Calculated properties

the manganese germanide Mn3Ge5 (No. 118) was studied in r2SCAN, where its magnetic moment equals 0.01 μB per atom.
ZrBe2C2 (P-3m1) was studied in r2SCAN, where its magnetic moment equals 0.00 μB per atom.
Within r²SCAN+U, TiGe2V2O10 (No. 136) is found to have a magnetic moment of 0.00 μB per atom.
ZnCN2 (I-4m2) was studied in HSE06, where its magnetic moment equals 0.00 μB per atom.
Within r²SCAN+U, Mg2Mn3O8 (R-3m) (remark: the magnetic order is undecided) is found to have a magnetic moment of 0.69 μB per atom.
the lithium indium nitride Li3In4N4 (No. 160) was studied in r2SCAN, where its magnetic moment equals 0.00 μB per atom.
Within r2SCAN, Ni2TaGa (Fm-3m) is found to have a magnetic moment of 0.00 μB per atom.
Cs3Mo5RuSb3Se3 (No. 38) was studied in r²SCAN+rVV10, where its magnetic moment equals 0.00 μB per atom.